First-principles data

We ran TASK on C_O-H complex near the a-Al2O3/a-InGaZnO4 interface (within non-crystalline InGaZnO4, 1.2 Å from interface no. 1) (remark: one site in one model; a metastable level in HSE06; the glass itself may hold the carrier; the passivant doesn't stay bonded at the defect; includes a wider rearrangement of the stack; the same calculation in HSE06 missed its lab check) and found that its thermodynamic transition level ε(+3/+2) relative to the valence band maximum of amorphous InGaZnO4 is 2.02 eV and its thermodynamic transition level ε(+2/+1) relative to the valence band maximum of amorphous InGaZnO4 is 1.67 eV.
When the gas-phase reaction Ca(C5Me5)2 → Ca(C5Me5) + C5Me5 is calculated with a collision-limit estimate on r2SCAN-D4//PBE0-D3(BJ) (remark: not checked against measurements), the upper-bound log10 k(p→∞) at 200 °C, with k in s⁻¹ is -17.1, the upper-bound log10 k(p→∞) at 300 °C, with k in s⁻¹ is -10.8 and the upper-bound log10 k(p→∞) at 400 °C, with k in s⁻¹ is -6.3.
When the reaction O-Sc(C5H5)2* + O3 → O-Sc(C5H5)(C5H5O3)* (oxidant's insertion; following O-H* + ScCp3 → O-Sc(C5H5)2* + CpH; the grafted Sc is bonded to one O and one OH of the surface) on α-cristobalite SiO2(101) surface with a single-silanol density of 4.9 nm⁻² (in-plane supercell area 1.63 nm²) is calculated with r2SCAN+rVV10, the interatomic distance of the shorter of the two new C-O bonds after the reaction is 1.45 Å and the longer of the two new C-O bond distances in the product is 1.46 Å.
We ran RPBE ΔSCF on r2SCAN+rVV10 geometries on a C atom (bonded to 3 H and C; C-C 1.51 Å) of intact adsorbed Hf(NEtMe)4 on Mo(110) slab with a p(2×1) array of O adatoms in threefold-coordinated hollows (½ monolayer) (coverage = 0.55/nm2) (remark: its lab check passed, but had no case like this; at best metastable, as a reacted form is lower) and found that its C 1s binding energy (referenced to the Fermi level, calibrated to one measured line) is 284.20 eV.
We ran rev-vdW-DF2 on r2SCAN+rVV10 geometries on one Br atom on free-standing monolayer h-BN with a vacancy cluster of one N and its three nearest neighbours (remark: r2SCAN+rVV10 missed the one such barrier measured; bonds of the sheet break open; the top is no saddle, but the path's highest minimum; a trap on the path costs more to leave; only between two bound sites, not for getting free; leaving the opening costs more; partly strain, at r2SCAN+rVV10's lattice constant) and found that its barrier to cross the sheet from the site where it first adsorbs is 0.00 eV.
When Ta on Al's site in wurtzite AlN in P63mc (charge +1, 1 unpaired electron, no free-carrier scattering, 1e20 defects/cm³, averaged over directions) is calculated with PBEsol (partly with r2SCAN force constants) + T-matrix and Boltzmann transport (remark: the same calculation in r2SCAN missed its lab check on dopants that give free carriers; the defect's scattering is probably a little low; leaves out scattering by the defect's spin or reorientation; from a small supercell, whose images affect the defect strongly; the force constants are rough; sensitive to a small gap between the defect's levels), the phonon thermal conductivity at room temperature with defect-induced force-constant changes but no mass difference is 153 W/(m·K).
When H3PO4-mediated Al–N bond scission in the AlN model cluster AlF2(H2O)-NHAl(OH)2(H2O) in water (microsolvated by 3 extra waters, 1 mol/L etchant, metal binds the entering ligand first) is calculated with ωB97M-V/SMD//B3LYP-D4 (remark: this method missed its lab check; rough, as its top isn't a saddle; the metal has fewer neighbors than in many solids, so may react far more easily than its film; the metal may hold too few waters; ωB97M-V's barriers on metals are below measured ones; forms with a further bridge, which can be much lower, were left out), the ΔG‡(25 °C, largest rise from reactants or any earlier minimum) is 55.8 kJ/mol and the log10 k (Eyring, per bond, k in s⁻¹, 25 °C, 1 M etchant) is 3.0.
We ran a collision-limit estimate on r2SCAN-D4//PBE0-D3(BJ) on the gas-phase reaction Hf(hmds)(OMe)3 → Hf(OMe)3 + hmds (hmds: bis(trimethylsilyl)amido) (remark: not checked against measurements) and found that its upper-bound log10 k(p→∞) at 200 °C, with k in s⁻¹ is -27.4, its upper-bound log10 k(p→∞) at 300 °C, with k in s⁻¹ is -18.9 and its upper-bound log10 k(p→∞) at 400 °C, with k in s⁻¹ is -12.9.
When C_i near the a-Al2O3/a-InGaZn4O7 interface (1.3 Å into the amorphous Al2O3 from interface 2, bonded to 2 O + 1 Zn at charge +2, bonded to 1 Al + 1 In + 2 O at charge 0) is calculated with DFT-r2SCAN (remark: one site in one model; one charge is only metastable; includes a wider rearrangement of the stack; not converged with the cell's size; its depth differs with its charge; the same calculation in HSE06 missed its lab check), the thermodynamic transition level ε(+2/+1) relative to the valence band maximum of amorphous InGaZn4O7 is 2.35 eV and the thermodynamic transition level ε(+2/0) relative to the valence band maximum of amorphous InGaZn4O7 is 2.01 eV.
We ran r2SCAN+rVV10//rev-vdW-DF2 on Ru(C6H6)(chd) adsorbed on Al-terminated RuAl(100) precovered with 1.9 CH3CH(CH2)CH3 per nm² (1.61 nm² cell, chd: 1,3-cyclohexadiene) (remark: the same calculation in rev-vdW-DF2 missed its lab check on clean surfaces; it binds differently on the clean surface) and found that its change in adsorbate binding energy from the clean surface (positive = weakened, negative = strengthened) is 0.01 eV.
When SiMeCl3 adsorbed on Si(111), with one H on each top Si atom (molecular adsorption, coverage 0.87 nm⁻²) is calculated with r2SCAN+rVV10, the adsorbate charge state from Bader charge analysis (net charge, electron gain negative) is -0.01 e and the vacuum level shift upon adsorption is 0.13 eV.
When a Ga atom (bonded to 4 O; 3.61 Å from the defect) at an O vacancy holding two H (charge 0; as two H on metals; the missing O was bonded to 2 In, 1 Ga and 1 Zn; nearest metals In at 2.0 Å, Ga at 2.3 Å, Zn at 2.6 Å, In at 2.6 Å and Zn at 3.5 Å) in reduced-density amorphous InGaZnO4 (ρ = 4.75 g cm⁻³) is calculated with DFT-r2SCAN (remark: such values missed their lab check; a learned potential made the glass; includes a lasting rearrangement of the glass), the C_Q (e²qQ/h) of ⁷¹Ga is 23.1 MHz and the ηQ is 0.47.
When the reaction Si3H8(g) → Si2H5* + SiH3* (dissociative adsorption; Si2H5 goes to the Ge atom and SiH3 to the Sn atom) at the two atoms of one dimer (bare Ge and bare Sn) on otherwise H-covered Ge(001)-2×1 (2.56 nm² cell) is calculated with transition-state theory on HSE06-D3(BJ)//r2SCAN+rVV10 (remark: r2SCAN+rVV10 missed its lab check on barriers; one fragment hasn't reached its own site), the decadic logarithm of the rate per available site in 1/s, from the gas phase over the barrier, at 1 Torr and 300 °C is 3.8, the decadic logarithm of the rate per available site in 1/s, from the gas phase over the barrier, at 1 Torr and 400 °C is 3.3, the decadic logarithm of the rate per available site in 1/s, from the gas phase over the barrier, at 1 Torr and 500 °C is 2.9, the log k (base 10, s⁻¹) referenced to the adsorbed state, T = 300 °C is 8.9, the log k (base 10, s⁻¹) referenced to the adsorbed state, T = 400 °C is 9.4 and the log k (base 10, s⁻¹) referenced to the adsorbed state, T = 500 °C is 9.7.
We ran ωB97M-V/SMD//B3LYP-D4 with no outer waters on [Cu(C8H4O4)(H2O)5]⁰(aq) (octahedral, doublet, ligand bound by 1 carboxyl O; ligand, in any protonation state: phthalate) and found that its highest occupied MO energy is -9.136 eV, its orbital energy of the possibly diffuse LUMO is -0.662 eV, its continuum solvation energy is -228.4 kJ/mol and its dipole moment μ is 17.88 D.
When the removal of one surface atom as Ir(g) on O-covered Ir(100) at a coverage of 6.8 O atoms/nm², starting from the clean surface (1.18 nm² slab cell) is calculated with rev-vdW-DF2//r2SCAN+rVV10 (remark: not checked against measurements; an upper bound), the removal energy at the easiest site found, with any ligands taken from the surface is 8.65 eV.
When an O atom (bonded to 1 Ga and 2 Zn; 3.36 Å from the defect) at an O vacancy with one H 3.9 Å away (charge -1; as H on metal; the missing O was bonded to 4 Zn; the metals nearest to the vacant site are Zn at 1.6 Å, Zn at 1.8 Å, Zn at 1.9 Å, Zn at 2.1 Å and Zn at 2.9 Å) in amorphous GaZnO_x (Ga/Zn = 1/2) is calculated with LAK on r2SCAN geometries (remark: such values missed their lab check; a learned potential made the glass; it may ionize in a larger cell; metals trap two of the electrons, and in HSE06 such forms are almost never as stable as charge +1), the ¹⁷O quadrupolar coupling constant C_Q is 4.23 MHz.